Relaxed structures from a DFT study of these cases:
- an O vacancy with added F near the interface of nitrided SiO2 on the polar faces of 4H-SiC
- an O vacancy near the interface of nitrided SiO2 on the polar faces of 4H-SiC

They can include metastable forms and reference structures, such as a clean host or a free molecule. Learned potentials proposed many of the starting structures, and made any amorphous part.

A periodic cell (C83FH3N13O61Si122, charge -1), relaxed in r2SCAN:
283
Lattice="11.0972 0 0 -0.4268 11.089 0 -0.4669 -0.38 26.8402" pbc="T T T"
C 7.987 0.705 0.545
C 2.029 2.061 0.711
C 3.289 7.29 0.689
C 0.212 7.95 0.679
C 10.132 2.94 0.793
C 6.342 6.518 0.75
N 5.007 1.381 0.916
C 1.218 5.061 0.858
N 8.377 8.789 0.879
N 5.407 9.569 0.858
N 2.452 10.253 0.935
N 10.546 10.973 0.891
N 7.097 3.611 0.962
N 4.195 4.288 0.964
N 9.254 5.826 0.995
Si 9.732 1.137 1.31
Si 5.029 7.857 1.279
Si 1.997 8.554 1.329
Si 10.048 9.291 1.293
Si 7.105 10.009 1.255
Si 1.579 0.326 1.362
Si 6.682 1.907 1.352
Si 3.76 2.592 1.361
Si 0.766 3.335 1.425
Si 8.779 4.139 1.428
Si 5.844 4.78 1.433
Si 2.946 5.518 1.425
Si 8.052 7.079 1.399
Si 4.141 10.761 1.36
Si -0.155 6.253 1.463
C 1.58 0.382 3.245
C 9.686 1.137 3.208
C 6.712 1.861 3.236
C 4.995 7.778 3.189
C 1.994 8.502 3.223
C 10.128 9.242 3.203
C 7.131 10.033 3.178
C 4.144 10.738 3.243
C 3.715 2.595 3.251
C 0.748 3.338 3.286
C 8.833 4.092 3.29
C 5.857 4.833 3.294
C 2.884 5.569 3.286
C -0.117 6.292 3.31
C 7.983 7.061 3.269
Si 8.84 10.491 3.844
Si 6.278 0.145 3.876
Si 3.289 0.874 3.891
Si 0.302 1.609 3.884
Si 8.409 2.358 3.887
Si 5.428 3.094 3.897
Si 2.457 3.834 3.909
Si 10.549 4.566 3.92
Si 7.559 5.333 3.918
Si 4.584 6.069 3.901
Si 1.593 6.792 3.906
Si 9.692 7.543 3.904
Si 6.701 8.3 3.855
Si 3.712 9.011 3.862
Si 0.724 9.743 3.874
C 8.838 10.485 5.744
C 6.277 0.143 5.771
C 3.292 0.88 5.781
C 0.303 1.613 5.769
C 8.414 2.357 5.774
C 5.434 3.1 5.779
C 2.453 3.842 5.785
C 10.551 4.576 5.792
C 7.559 5.33 5.792
C 4.58 6.072 5.782
C 1.589 6.798 5.792
C 9.69 7.544 5.786
C 6.696 8.285 5.756
C 3.712 9.011 5.765
C 0.728 9.743 5.768
Si 1.582 0.378 6.401
Si 9.692 1.116 6.393
Si 6.709 1.866 6.414
Si 3.73 2.608 6.411
Si 0.742 3.343 6.401
Si 8.836 4.09 6.405
Si 5.851 4.833 6.413
Si 2.877 5.571 6.413
Si -0.127 6.311 6.412
Si 7.98 7.055 6.416
Si 4.996 7.791 6.413
Si 2.009 8.521 6.422
Si 10.118 9.266 6.413
Si 7.13 10 6.397
Si 4.143 10.736 6.412
C 1.584 0.376 8.277
C 9.692 1.114 8.263
C 6.708 1.871 8.294
C 3.735 2.614 8.283
C 0.745 3.348 8.268
C 8.83 4.098 8.268
C 5.845 4.835 8.29
C 2.879 5.573 8.289
C -0.131 6.318 8.283
C 7.982 7.052 8.302
C 4.993 7.787 8.302
C 2.006 8.523 8.315
C 10.12 9.272 8.301
C 7.128 9.995 8.279
C 4.141 10.736 8.303
Si 7.987 0.628 8.923
Si 5.001 1.377 8.944
Si 2.036 2.092 8.89
Si 10.106 2.85 8.859
Si 7.128 3.608 8.926
Si 4.147 4.338 8.945
Si 1.164 5.102 8.892
Si 9.268 5.812 8.941
Si 6.274 6.556 8.941
Si 8.413 8.78 8.938
Si 5.423 9.506 8.943
Si -0.119 -0.091 8.952
Si 3.288 7.29 8.955
Si 0.291 8.033 8.954
Si 2.431 10.248 8.957
C 10.123 2.859 10.688
C -0.124 -0.068 10.847
C 7.978 0.607 10.791
C 5.006 1.382 10.825
C 2.051 2.084 10.751
C 7.114 3.635 10.794
C 1.167 5.118 10.754
C 9.269 5.8 10.827
C 6.275 6.561 10.836
C 8.416 8.784 10.832
C 5.414 9.494 10.844
C 4.145 4.344 10.852
C 3.28 7.285 10.86
C 0.28 8.032 10.859
C 2.425 10.245 10.865
Si 0.737 3.346 11.166
Si 6.768 1.903 11.447
Si 8.001 7.047 11.435
Si 7.124 10.009 11.445
Si 1.577 0.412 11.501
Si 9.64 1.226 11.477
Si 3.719 2.607 11.459
Si 8.853 4.003 11.461
Si 5.865 4.836 11.47
Si 2.844 5.554 11.488
Si -0.131 6.283 11.484
Si 4.988 7.766 11.491
Si 1.983 8.512 11.487
Si 10.118 9.309 11.475
Si 4.149 10.75 11.458
C 0.733 3.337 12.896
C 6.622 1.885 13.326
Si 8.418 2.378 13.316
C 8.001 7.075 13.309
C 7.122 10.033 13.344
C 9.79 1.148 13.419
C 3.69 2.63 13.374
C 8.936 4.137 13.401
C 5.909 4.844 13.395
C 2.832 5.521 13.429
C -0.116 6.273 13.441
C 4.973 7.738 13.418
C 1.972 8.503 13.378
C 10.118 9.321 13.394
C 4.146 10.721 13.356
C 1.609 0.431 13.498
Si 6.261 0.179 13.946
Si 0.376 1.848 13.942
Si 2.22 3.752 13.896
Si -0.367 4.407 13.921
Si 7.665 5.35 13.943
Si 3.688 8.998 13.93
Si 3.347 0.903 14
Si 5.421 3.14 13.995
Si 9.683 7.593 13.956
Si 6.706 8.284 13.967
Si 8.821 10.565 13.966
Si 4.558 5.977 14.054
Si 1.572 6.749 14.075
Si 0.721 9.765 14.073
C 0.771 3.333 15.22
H 6.712 8.282 15.451
O 3.651 0.981 15.634
O 7.895 5.492 15.575
O 3.489 8.95 15.56
O 8.547 10.724 15.611
N 6.317 0.43 15.699
O 4.55 5.695 15.706
N 9.503 7.79 15.68
N 5.389 3.123 15.767
N 0.737 9.444 15.834
N 1.627 6.808 15.867
F 8.442 2.139 15.963
Si 7.906 0.661 16.279
Si 5.065 1.485 16.29
H 0.777 3.317 16.311
Si 2.134 8.449 16.297
Si 8.964 6.343 16.44
Si 5.006 4.508 16.737
O 10.332 5.46 16.718
Si -0.62 8.785 16.706
Si 0.599 6.263 17.169
O 6.106 5.18 17.739
O 0.032 7.692 17.736
O 3.911 3.932 17.843
O 8.216 6.794 17.78
O 2.597 8.439 17.832
O 7.856 0.654 17.855
O 4.909 1.517 17.914
O 9.757 9.687 17.853
Si 6.876 6.341 18.544
O 1.149 5.649 18.598
Si 4.001 2.587 18.755
O 5.958 7.663 18.761
O 0.282 0.637 18.862
O 2.522 1.982 19.001
Si 10.017 10.448 19.247
Si 7.616 0.307 19.389
Si 2.458 8.84 19.373
O 2.089 10.416 19.416
O 6.001 10.299 19.513
Si 1.726 0.731 19.598
Si 5.509 8.779 19.841
O 7.439 5.767 19.943
O 8.597 10.801 19.879
Si 0.676 6.36 20.015
O 10.137 6.196 20.125
O 1.415 7.822 20.095
O 3.916 8.718 20.05
O 7.436 1.71 20.171
O 4.646 2.801 20.219
O -0.35 9.777 20.573
Si 8.803 5.509 20.77
O 8.934 3.883 20.924
O 1.406 0.854 21.201
O 6.179 8.356 21.247
Si 7.928 2.688 21.376
O 1.193 5.635 21.381
Si 5.129 2.597 21.743
Si 0.211 10.646 21.844
O 6.551 3.357 21.933
O 5.429 1.051 22.157
O 8.563 6.172 22.217
O 7.559 10.392 22.193
O 8.66 1.801 22.522
Si 6.578 9.171 22.569
O 3.978 3.103 22.745
O 10.51 -0.018 22.786
O 1.272 9.888 22.809
Si 8.96 0.287 23.019
Si 1.29 5.775 22.983
O 5.285 9.798 23.3
O 2.335 6.922 23.434
Si 5.272 0.237 23.549
O 1.833 4.369 23.541
Si 7.728 6.602 23.51
O 7.331 8.158 23.533
O 6.399 5.688 23.66
O -0.103 6.116 23.719
O 3.711 0.234 23.882
Si 3.181 3.65 24.031
Si 2.039 10.351 24.167
O 8.614 -0.013 24.589
O 4.586 7.302 24.664
O 6.14 0.879 24.777
O 4.201 4.664 24.77
Si 5.294 5.849 24.82
O 8.638 6.495 24.819
Si 2.991 7.515 24.779
O 2.586 9.053 24.932
O 1.501 0.119 25.13
O 2.641 2.524 25.058
Si 10.137 6.036 25.093
O -0.057 2.138 25.199
O 8.275 2.359 25.34
Si 7.599 0.862 25.521
O 10.004 4.452 25.451
Si 1.421 1.643 25.682
Si 9.739 2.899 25.818
O 2.535 6.693 26.109
O -0.281 7.142 26.106
O 6.126 5.866 26.197
H 0.798 4.685 26.609

A periodic cell (C83FH3N13O61Si122, net moment 1 μB), relaxed in r2SCAN:
283
Lattice="11.0972 0 0 -0.4268 11.089 0 -0.4669 -0.38 26.8402" pbc="T T T"
C 7.986 0.704 0.544
C 2.028 2.061 0.711
C 3.288 7.29 0.69
C 0.211 7.95 0.681
C 10.131 2.941 0.793
C 6.342 6.517 0.75
N 5.006 1.38 0.919
C 1.217 5.06 0.86
N 8.376 8.789 0.882
N 5.407 9.569 0.861
N 2.451 10.252 0.937
N 10.545 10.973 0.893
N 7.096 3.61 0.966
N 4.194 4.287 0.967
N 9.252 5.826 1
Si 9.731 1.137 1.307
Si 6.681 1.905 1.349
Si 5.029 7.855 1.275
Si 1.996 8.553 1.327
Si 10.048 9.291 1.291
Si 7.105 10.009 1.252
Si 1.578 0.326 1.358
Si 3.759 2.591 1.359
Si 0.765 3.334 1.422
Si 8.778 4.138 1.426
Si 5.843 4.779 1.432
Si 2.946 5.517 1.423
Si 8.051 7.078 1.399
Si 4.14 10.761 1.358
Si -0.156 6.252 1.462
C 1.579 0.381 3.246
C 9.685 1.137 3.209
C 6.711 1.86 3.239
C 4.995 7.776 3.192
C 1.994 8.5 3.224
C 10.127 9.242 3.205
C 7.13 10.032 3.18
C 4.143 10.737 3.244
C 3.714 2.595 3.254
C 0.747 3.337 3.288
C 8.833 4.091 3.293
C 5.857 4.832 3.297
C 2.883 5.567 3.289
C -0.118 6.291 3.312
C 7.982 7.06 3.272
Si 8.839 10.49 3.841
Si 6.278 0.143 3.873
Si 3.288 0.873 3.887
Si 0.301 1.608 3.881
Si 8.408 2.356 3.885
Si 5.427 3.093 3.894
Si 2.455 3.833 3.908
Si 10.548 4.565 3.917
Si 7.558 5.332 3.916
Si 4.584 6.067 3.899
Si 1.593 6.79 3.903
Si 9.691 7.542 3.9
Si 6.7 8.3 3.853
Si 3.711 9.009 3.858
Si 0.723 9.742 3.869
C 8.837 10.484 5.748
C 6.277 0.142 5.775
C 3.291 0.878 5.782
C 0.302 1.612 5.772
C 8.413 2.355 5.777
C 5.433 3.098 5.783
C 2.45 3.839 5.79
C 10.55 4.574 5.796
C 7.559 5.329 5.796
C 4.58 6.069 5.786
C 1.589 6.796 5.792
C 9.689 7.542 5.787
C 6.695 8.286 5.761
C 3.712 9.008 5.766
C 0.728 9.741 5.768
Si 1.582 0.376 6.394
Si 9.691 1.115 6.388
Si 6.708 1.864 6.409
Si 3.728 2.605 6.405
Si 0.738 3.34 6.4
Si 8.835 4.089 6.401
Si 5.852 4.83 6.412
Si 2.877 5.568 6.409
Si -0.126 6.309 6.405
Si 7.979 7.055 6.41
Si 4.995 7.789 6.41
Si 2.009 8.518 6.415
Si 10.118 9.263 6.405
Si 7.129 10.001 6.396
Si 4.142 10.734 6.405
C 1.585 0.373 8.275
C 9.691 1.111 8.268
C 6.707 1.869 8.3
C 3.733 2.611 8.284
C 0.74 3.344 8.279
C 8.829 4.096 8.273
C 5.847 4.83 8.299
C 2.878 5.57 8.29
C -0.131 6.316 8.282
C 7.981 7.052 8.303
C 4.993 7.785 8.303
C 2.007 8.519 8.315
C 10.12 9.268 8.3
C 7.128 9.998 8.289
C 4.141 10.733 8.303
Si -0.116 -0.098 8.934
Si 7.987 0.631 8.923
Si 4.997 1.373 8.933
Si 2.035 2.088 8.885
Si 10.099 2.846 8.86
Si 7.129 3.603 8.925
Si 4.145 4.335 8.941
Si 1.164 5.101 8.887
Si 9.269 5.814 8.927
Si 6.273 6.554 8.937
Si 0.293 8.03 8.947
Si 8.413 8.779 8.934
Si 5.421 9.502 8.939
Si 2.431 10.243 8.95
Si 3.289 7.287 8.951
C 2.047 2.079 10.749
C 10.101 2.849 10.707
C -0.112 -0.083 10.839
C 7.985 0.626 10.816
C 4.994 1.375 10.825
C 7.128 3.618 10.815
C 1.166 5.115 10.752
C 9.272 5.812 10.823
C 6.275 6.556 10.837
C 8.416 8.786 10.831
C 5.414 9.492 10.844
C 4.146 4.339 10.853
C 3.28 7.28 10.86
C 0.281 8.028 10.858
C 2.425 10.239 10.864
Si 0.736 3.344 11.159
Si 9.69 1.173 11.44
Si 6.718 1.887 11.427
Si 8.864 4.058 11.43
Si 7.994 7.053 11.434
Si 7.121 10.005 11.448
Si 1.588 0.406 11.499
Si 3.709 2.608 11.459
Si 5.863 4.834 11.472
Si 2.845 5.551 11.487
Si -0.123 6.285 11.484
Si 4.986 7.761 11.49
Si 1.985 8.506 11.486
Si 10.119 9.294 11.473
Si 4.143 10.738 11.457
C 0.734 3.336 12.888
C 6.637 1.882 13.315
C 8 7.071 13.305
C 7.116 10.023 13.345
C 9.765 1.155 13.374
C 3.689 2.624 13.375
C 8.924 4.114 13.367
C 5.907 4.841 13.395
C 2.828 5.515 13.43
C -0.122 6.267 13.443
C 4.97 7.733 13.417
C 1.97 8.498 13.375
C 10.116 9.32 13.39
C 4.141 10.719 13.355
C 1.6 0.426 13.497
Si 8.405 2.375 13.476
Si 6.255 0.163 13.945
Si 0.376 1.849 13.926
Si 2.218 3.75 13.894
Si -0.364 4.402 13.914
Si 7.659 5.35 13.936
Si 3.684 8.992 13.932
Si 3.34 0.898 14.005
Si 5.415 3.143 13.998
Si 9.681 7.591 13.96
Si 6.7 8.274 13.971
Si 8.812 10.554 13.953
Si 4.553 5.973 14.058
Si 1.57 6.746 14.083
Si 0.721 9.756 14.076
C 0.751 3.32 15.213
H 6.711 8.271 15.454
O 3.647 0.979 15.635
O 7.933 5.467 15.557
O 3.49 8.952 15.559
O 8.556 10.745 15.596
N 6.309 0.423 15.695
O 4.551 5.686 15.703
N 9.503 7.789 15.676
F 8.413 2.142 15.824
N 5.394 3.115 15.763
N 0.739 9.44 15.829
N 1.633 6.806 15.867
Si 7.897 0.661 16.265
Si 5.057 1.482 16.299
H 0.747 3.3 16.302
Si 2.137 8.448 16.302
Si 8.978 6.336 16.44
Si 5.011 4.505 16.741
O 10.349 5.457 16.709
Si -0.618 8.784 16.707
Si 0.609 6.263 17.18
O 6.122 5.176 17.726
O 0.032 7.692 17.733
O 7.885 0.758 17.834
O 3.916 3.929 17.837
O 8.219 6.788 17.766
O 2.598 8.434 17.831
O 9.756 9.695 17.838
O 4.91 1.518 17.916
Si 6.879 6.345 18.541
O 1.158 5.653 18.604
O 5.956 7.666 18.731
O 0.284 0.642 18.846
Si 4.001 2.59 18.763
O 2.521 1.985 18.989
Si 10.019 10.456 19.237
Si 7.619 0.338 19.361
Si 2.464 8.847 19.373
O 6.013 10.314 19.427
O 2.086 10.42 19.398
Si 1.726 0.735 19.591
O 9.017 -0.276 19.842
Si 5.522 8.8 19.803
O 7.443 5.784 19.939
Si 0.683 6.364 20.026
O 3.931 8.742 20.032
O 10.142 6.202 20.119
O 1.423 7.827 20.095
O 7.43 1.72 20.168
O 4.644 2.808 20.221
O -0.356 9.787 20.565
Si 8.809 5.514 20.767
O 8.934 3.888 20.903
O 1.408 0.857 21.19
O 6.207 8.395 21.203
Si 7.928 2.7 21.373
O 1.197 5.639 21.387
Si 5.13 2.607 21.748
Si 0.211 10.653 21.84
O 6.552 3.37 21.928
O 5.432 1.06 22.154
O 8.569 6.163 22.218
O 7.566 10.415 22.176
O 8.662 1.817 22.519
Si 6.589 9.188 22.544
O 3.979 3.111 22.748
O 10.514 -0.001 22.779
O 1.269 9.892 22.803
Si 8.964 0.303 23.015
Si 1.294 5.777 22.991
O 5.291 9.8 23.276
O 2.344 6.921 23.436
Si 5.273 0.236 23.541
O 1.832 4.37 23.549
Si 7.73 6.609 23.504
O 7.338 8.166 23.501
O 6.398 5.7 23.659
O -0.1 6.122 23.723
O 3.712 0.231 23.874
Si 3.184 3.655 24.036
Si 2.037 10.352 24.163
O 8.616 -0.006 24.582
O 4.589 7.31 24.681
O 6.139 0.872 24.775
O 4.203 4.67 24.774
Si 5.297 5.855 24.823
O 8.637 6.513 24.816
Si 2.993 7.519 24.783
O 2.581 9.055 24.933
O 1.501 0.123 25.126
O 2.646 2.527 25.064
Si 10.133 6.043 25.091
O -0.056 2.146 25.2
O 8.272 2.361 25.342
Si 7.599 0.863 25.516
O 9.995 4.459 25.454
Si 1.422 1.646 25.678
Si 9.737 2.904 25.816
O 2.53 6.695 26.112
O -0.283 7.143 26.11
O 6.132 5.863 26.2
H 0.796 4.685 26.61

A periodic cell (C83FH3N13O61Si122, net moment 1 μB), relaxed in r2SCAN:
283
Lattice="11.0972 0 0 -0.4268 11.089 0 -0.4669 -0.38 26.8402" pbc="T T T"
C 7.987 0.704 0.544
C 2.028 2.061 0.718
C 3.288 7.291 0.699
C 0.209 7.95 0.691
C 10.13 2.941 0.8
C 6.342 6.517 0.761
N 5.006 1.379 0.929
C 1.216 5.06 0.868
N 8.376 8.787 0.892
N 5.406 9.568 0.872
N 2.451 10.251 0.946
N 10.545 10.972 0.902
N 7.096 3.609 0.975
N 4.194 4.285 0.978
N 9.251 5.825 1.012
Si 9.729 1.137 1.311
Si 5.028 7.854 1.287
Si 1.995 8.552 1.337
Si 10.047 9.29 1.301
Si 7.105 10.009 1.258
Si 1.578 0.326 1.365
Si 6.682 1.903 1.355
Si 3.759 2.59 1.368
Si 0.765 3.333 1.43
Si 8.777 4.137 1.436
Si 5.843 4.778 1.441
Si 2.945 5.516 1.431
Si 8.05 7.077 1.41
Si 4.14 10.759 1.367
Si -0.158 6.251 1.471
C 9.684 1.135 3.217
C 6.711 1.857 3.247
C 4.995 7.774 3.204
C 1.993 8.498 3.235
C 10.126 9.24 3.215
C 7.13 10.03 3.19
C 1.579 0.379 3.255
C 3.714 2.592 3.265
C 0.746 3.334 3.297
C 8.832 4.089 3.304
C 5.857 4.829 3.308
C 2.883 5.564 3.299
C -0.118 6.288 3.322
C 7.981 7.058 3.285
C 4.143 10.735 3.255
Si 6.277 0.141 3.883
Si 3.288 0.87 3.898
Si 0.3 1.605 3.89
Si 8.408 2.353 3.895
Si 5.427 3.09 3.905
Si 2.454 3.829 3.918
Si 10.548 4.562 3.927
Si 7.558 5.329 3.927
Si 4.584 6.064 3.91
Si 1.592 6.787 3.912
Si 9.691 7.54 3.911
Si 6.7 8.299 3.865
Si 3.711 9.007 3.869
Si 0.723 9.74 3.879
Si 8.838 10.488 3.851
C 6.276 0.139 5.787
C 3.29 0.874 5.793
C 0.3 1.607 5.783
C 8.412 2.351 5.789
C 5.433 3.093 5.795
C 2.449 3.834 5.803
C 10.55 4.569 5.807
C 7.559 5.325 5.808
C 4.582 6.064 5.798
C 1.589 6.791 5.802
C 9.69 7.538 5.798
C 6.696 8.285 5.775
C 3.712 9.005 5.778
C 0.728 9.737 5.778
C 8.836 10.481 5.759
Si 1.581 0.371 6.404
Si 9.69 1.11 6.4
Si 6.708 1.86 6.423
Si 3.729 2.6 6.418
Si 0.736 3.335 6.414
Si 8.834 4.084 6.413
Si 5.853 4.824 6.426
Si 2.877 5.563 6.419
Si -0.126 6.305 6.413
Si 7.979 7.051 6.421
Si 4.995 7.785 6.421
Si 2.009 8.514 6.424
Si 10.118 9.26 6.416
Si 7.129 10.001 6.412
Si 4.142 10.73 6.418
C 1.582 0.366 8.287
C 9.689 1.105 8.282
C 6.708 1.863 8.315
C 3.735 2.603 8.298
C 0.737 3.336 8.296
C 8.829 4.089 8.287
C 5.849 4.822 8.316
C 2.879 5.563 8.299
C -0.131 6.31 8.289
C 7.981 7.048 8.314
C 4.994 7.779 8.314
C 2.007 8.513 8.323
C 10.12 9.264 8.312
C 7.127 9.999 8.309
C 4.14 10.73 8.318
Si -0.119 -0.101 8.946
Si 7.988 0.633 8.949
Si 2.036 2.08 8.896
Si 10.094 2.837 8.878
Si 7.131 3.593 8.944
Si 1.164 5.095 8.896
Si 9.269 5.808 8.934
Si 6.273 6.548 8.949
Si 8.412 8.775 8.944
Si 5.001 1.369 8.951
Si 4.145 4.328 8.954
Si 3.289 7.281 8.96
Si 0.293 8.023 8.953
Si 5.421 9.497 8.953
Si 2.429 10.237 8.959
C 10.087 2.835 10.73
C 2.048 2.069 10.758
C 7.138 3.598 10.84
C 1.166 5.106 10.758
C 9.273 5.807 10.831
C 6.275 6.545 10.846
C 8.414 8.783 10.838
C -0.115 -0.091 10.859
C 7.99 0.639 10.856
C 5 1.369 10.853
C 4.147 4.329 10.864
C 3.28 7.272 10.868
C 0.281 8.019 10.861
C 5.414 9.486 10.855
C 2.421 10.231 10.87
Si 0.734 3.334 11.163
Si 8.867 4.071 11.441
Si 7.991 7.05 11.439
Si 1.589 0.396 11.512
Si 9.707 1.153 11.476
Si 6.708 1.882 11.475
Si 3.707 2.603 11.475
Si 5.865 4.822 11.489
Si 2.845 5.542 11.497
Si -0.121 6.278 11.49
Si 4.986 7.752 11.501
Si 1.984 8.497 11.493
Si 10.119 9.279 11.481
Si 7.119 10.001 11.465
Si 4.137 10.727 11.469
C 0.738 3.325 12.888
C 8.901 4.051 13.335
C 7.999 7.059 13.302
C 9.729 1.172 13.413
C 6.686 1.891 13.365
C 3.688 2.613 13.387
C 5.904 4.828 13.405
C 2.827 5.505 13.436
C -0.125 6.252 13.444
C 4.967 7.722 13.426
C 1.967 8.485 13.379
C 10.116 9.303 13.385
C 7.109 10.01 13.354
C 4.129 10.712 13.356
C 1.591 0.415 13.502
Si 0.371 1.842 13.925
Si 2.213 3.742 13.904
Si -0.38 4.384 13.899
Si 7.668 5.329 13.921
Si 3.681 8.983 13.939
Si 6.243 0.154 13.954
Si 3.327 0.888 14.016
Si 8.411 2.367 14.013
Si 5.418 3.127 14.011
Si 9.679 7.576 13.961
Si 6.699 8.258 13.978
Si 8.811 10.529 13.964
Si 4.553 5.959 14.066
Si 1.567 6.733 14.089
Si 0.716 9.742 14.079
C 0.741 3.312 15.209
O 7.939 5.472 15.538
H 6.715 8.25 15.46
O 3.607 0.978 15.646
F 8.592 2.808 15.604
O 3.481 8.946 15.562
O 8.601 10.541 15.632
N 6.209 0.295 15.723
O 4.556 5.656 15.706
N 9.515 7.762 15.674
N 5.399 3.073 15.777
N 0.728 9.432 15.829
N 1.633 6.797 15.869
Si 7.87 0.526 16.126
Si 5.032 1.438 16.318
H 0.725 3.293 16.298
Si 2.126 8.441 16.302
Si 8.99 6.313 16.435
Si 5.025 4.479 16.746
O 10.359 5.436 16.713
Si -0.632 8.776 16.706
Si 0.611 6.255 17.184
O 7.923 0.851 17.688
O 6.134 5.16 17.727
O 0.032 7.684 17.728
O 3.919 3.925 17.838
O 8.231 6.767 17.76
O 2.589 8.431 17.828
O 4.891 1.5 17.934
O 9.755 9.668 17.858
Si 6.878 6.351 18.526
O 1.165 5.661 18.614
O 5.955 7.677 18.672
O 0.282 0.647 18.82
Si 3.985 2.588 18.764
O 2.498 2 18.964
Si 7.62 0.405 19.217
Si 10.006 10.477 19.226
O 6.039 10.346 19.275
Si 2.47 8.863 19.364
O 2.075 10.43 19.386
Si 1.716 0.746 19.571
Si 5.542 8.848 19.716
O 8.998 -0.195 19.769
O 7.432 5.832 19.947
Si 0.685 6.384 20.028
O 3.955 8.791 19.987
O 7.397 1.762 20.065
O 10.143 6.227 20.118
O 1.433 7.846 20.1
O 4.604 2.806 20.23
O -0.398 9.822 20.576
Si 8.808 5.521 20.745
O 8.929 3.89 20.823
O 6.235 8.463 21.117
O 1.41 0.876 21.171
Si 7.913 2.711 21.292
O 1.193 5.659 21.392
Si 5.131 2.619 21.741
Si 0.204 10.688 21.836
O 6.551 3.392 21.87
O 5.456 1.078 22.148
O 7.623 10.407 22.14
O 8.581 6.104 22.226
O 8.632 1.828 22.45
Si 6.617 9.202 22.485
O 10.53 0.071 22.787
O 4.002 3.12 22.768
O 1.258 9.912 22.794
Si 8.966 0.333 22.984
Si 1.298 5.783 22.995
O 5.329 9.815 23.241
O 2.353 6.922 23.444
O 7.334 8.145 23.428
Si 5.287 0.24 23.525
O 1.839 4.372 23.541
Si 7.732 6.594 23.488
O 6.399 5.691 23.671
O -0.092 6.127 23.736
O 3.723 0.225 23.848
Si 3.189 3.664 24.044
Si 2.04 10.361 24.15
O 8.607 0.019 24.55
O 4.595 7.32 24.694
O 6.132 0.874 24.777
O 4.197 4.686 24.791
Si 5.3 5.862 24.834
O 8.638 6.537 24.807
Si 2.997 7.527 24.789
O 2.581 9.063 24.923
O 1.515 0.134 25.123
O 2.651 2.536 25.071
Si 10.128 6.053 25.095
O -0.052 2.16 25.211
O 8.272 2.369 25.343
Si 7.597 0.869 25.507
O 9.983 4.47 25.462
Si 1.426 1.654 25.682
Si 9.736 2.912 25.822
O 2.529 6.71 26.12
O -0.288 7.147 26.121
O 6.134 5.866 26.212
H 0.793 4.686 26.618
